## Ca1 Sn2 Sr1 Zn2 [P3̄m1]
r²SCAN results
mean Bader basin volume (Sr): 21.2 Å³
mean Bader basin volume (Ca): 15.2 Å³
mean Bader basin volume (Zn): 22.5 Å³
mean Bader basin volume (Sn): 39.0 Å³

## Rh1 Ru2 Y3 [P4/mmm]
r²SCAN results
mean Bader basin volume (Y): 14.4 Å³
mean Bader basin volume (Ru): 24.9 Å³
mean Bader basin volume (Rh): 24.8 Å³

## Au5 Fr1 Rb4 [P4/mmm]
r2SCAN shifted to the HSE06 gap+SOC results
refractive index at long wavelengths: 2.57
electronic permittivity: 6.59
refractive index at 589 nm: 3.22
birefringence at long wavelengths: 0.039
birefringence at 589 nm: 0.006
onset of direct absorption at 1 per μm: 1.53 eV

## Fe3 Ni1 [P2/m]
r²SCAN results
reflectance (450 nm): 54 %
reflectance (550 nm): 55 %
reflectance (633 nm): 59 %
reflectance (650 nm): 60 %

## Nb6MoCr [I4/mmm]
r²SCAN results
interband ε2 (0.5 eV): 135
interband ε2 (0.75 eV): 53
interband ε2 (1 eV): 33
interband ε2 (1.25 eV): 28
interband ε2 (1.5 eV): 25
interband ε2 (2 eV): 25

## Al1 Nb1 Pd1 Ti1 [P4mm]
r²SCAN results
field gradient Vzz (Ti): -1.75 ×10²¹ V/m²
field gradient's asymmetry (Ti): 0.66
quadrupole coupling size (Ti): 10.4 MHz
highest NQR line (Ti): 2.14 MHz
field gradient Vzz (Nb): 1.61 ×10²¹ V/m²
field gradient's asymmetry (Nb): 0.30

## In6 O12 Ra1 Sr2 [P6̄]
r²SCAN results
energy above hull: 19 meV/atom
cohesive energy: 4.73 eV/atom
density: 7.35 g/cm³
formation energy with spin-orbit coupling: -2.178 eV/atom

## K3 Np2 O9 Sr1 [P3m1]
r2SCAN+U results
electrons per atom (filled shells, K 3p): 6.0
band centre from the valence band top (filled shells, K 3p): -11.95 eV
electrons per atom (filled shells, Np 6d): 1.7
band centre from the valence band top (filled shells, Np 6d): -3.01 eV
electrons per atom (filled shells, Np 5f): 3.5
band centre from the valence band top (filled shells, Np 5f): -1.63 eV

## Li8La7Ge10 [Cmmm]
r²SCAN results
elastic constant (C44): 48.7 GPa
elastic constant (C55): 59.2 GPa
elastic constant (C66): 33.6 GPa

## Au1 Ga2 Hf2 [P4/mbm]
r²SCAN results
unscreened plasma energy of free electrons: 2.75 eV
least unscreened plasma energy over polarisations: 1.97 eV
lowest plasmon: 15.05 eV
sunlight absorbed by an opaque piece: 49 %
daylight through a 10 nm film: 22 %
width of hyperbolic range: 0.10 eV

## Hf2WGa2 [P4/mbm]
r²SCAN results
field gradient Vzz (Hf): -5.85 ×10²¹ V/m²
field gradient's asymmetry (Hf): 0.27
quadrupole coupling size (Hf): 477 MHz
highest NQR line (Hf): 101 MHz
field gradient Vzz (W): 18.5 ×10²¹ V/m²
field gradient's asymmetry (W): 0.00

## Al3 Ga4 La2 Pd1 [P4̄m2]
r²SCAN results
mean Bader charge (La): 1.43 e
mean Bader charge (Pd): -0.95 e
mean Bader charge (Ga): -1.25 e
mean Bader charge (Al): 1.03 e

## Cu4CoS4 [I-42m]
r²SCAN results
calculated band gap: 0.0 eV

## C2 Ta1 Ti2 [C2/c]
r²SCAN results
states at the Fermi level: 0.40 per eV per atom

## O3 Rh2 [Pbca]
r²SCAN results
energy above hull: 0.0 meV/atom
cohesive energy: 4.77 eV/atom
density: 8.13 g/cm³
expt.: density = 8.19 g/cm³ (III, orthorhombic, X-ray density, metastable at room temperature, X-ray diffraction)

## C₁₄H₁₆F₂N₂O₃ [P1̄]
r2SCAN+rVV10 results
electron effective mass: 11.00 electron masses

## Ba1 O6 Pt1 Ta1 [P312]
r²SCAN results
shear modulus: 29.9 GPa
Young's modulus: 81.2 GPa
Poisson ratio: 0.36
density: 7.19 g/cm³
hydrostatic bulk modulus: 87.9 GPa
universal anisotropy index: 2.2

## Mn7 O12 Y1 [Im3̄]
HSE06 results
calculated band gap: 0.0 eV

## Al2 N1 O1 Y6 [Fm3̄m]
r²SCAN results
field gradient Vzz (Y): -10.0 ×10²¹ V/m²
field gradient's asymmetry (Y): 0.00
field gradient Vzz (Al): 0.00 ×10²¹ V/m²
field gradient Vzz (O): 0.00 ×10²¹ V/m²
field gradient Vzz (N): 0.00 ×10²¹ V/m²

## Cu3AsSeS3 [Cm]
r²SCAN results
elastic constant (C11): 133 GPa
elastic constant (C12): 38.3 GPa
elastic constant (C13): 65.2 GPa
elastic constant (C22): 126 GPa
elastic constant (C23): 63.7 GPa
elastic constant (C33): 105 GPa

## B1 K2 Na1 P2 [C2/m]
r2SCAN+rVV10 results
gap slope with pressure: 18.5 meV/GPa
calculated gap slope with log volume: -0.42 eV
calculated least direct gap slope with log volume: -0.88 eV
hydrostatic bulk modulus: 22.9 GPa

## Ca1 Co2 Rh1 Si2 [Imma]
r²SCAN results
quadrupole coupling size (Co): 22.6 MHz
highest NQR line (Co): 4.34 MHz
field gradient Vzz (Rh): 4.56 ×10²¹ V/m²
field gradient's asymmetry (Rh): 0.91
field gradient Vzz (Si): -3.17 ×10²¹ V/m²
field gradient's asymmetry (Si): 0.74

## ordered CaAs₀.₅P₀.₅ [P3m1]
HSE06 results
calculated least direct gap: 1.64 eV
calculated band gap with spin-orbit coupling: 0.47 eV

## Ag2 Co1 F6 Zn1 [P2₁/c]
r2SCAN+U results
mean Bader charge (Ag): 0.80 e
mean Bader charge (Zn): 1.52 e
mean Bader charge (Co): 1.55 e
mean Bader charge (F): -0.78 e

## Cl8 K2 Np1 Pb1 [P2/m]
r2SCAN+rVV10 results
hole mass (at 2° from the normal to the bc plane): 2.1 m_e
hole mass (at 2° from c): 2.3 m_e
hole mass (along b): 6.2 m_e

## C₉H₁₅NO₇S [P1]
r2SCAN+rVV10 results
energy above hull: 252 meV/atom
cohesive energy: 4.46 eV/atom
density: 1.68 g/cm³

## C1 Co2 La2 Sn2 [C2/m]
r²SCAN results
mean Bader basin volume (La): 22.6 Å³
mean Bader basin volume (Co): 16.2 Å³
mean Bader basin volume (Sn): 27.1 Å³
mean Bader basin volume (C): 13.0 Å³

## Ag2 Au3 Zn3 [Immm]
r²SCAN results
plasma frequency: 8.10 eV
rms Fermi velocity: 12.4 ×10⁵ m/s
resistivity times mean free path: 9.60 ×10⁻¹⁶ Ω m²
lowest plasma frequency: 7.64 eV
highest plasma frequency: 8.51 eV
resistivity times mean free path along best axis: 9.22 ×10⁻¹⁶ Ω m²

## Sr2Zn3Si [Fmmm]
r²SCAN results
permittivity at 633 nm (ε1): -10
permittivity at 633 nm (ε2): 11

## TiSb3S8 [R-3m]
r2SCAN+rVV10 results
bulk modulus: 37 GPa

## Cu1 Si1 Y1 [I4₁md]
r²SCAN results
interband ε2 (3 eV): 6.0
interband ε2 (5 eV): 9.7

## C2 Cu1 N3 [Cmcm]
r2SCAN+rVV10 results
distance to the next valence band: 0.01 eV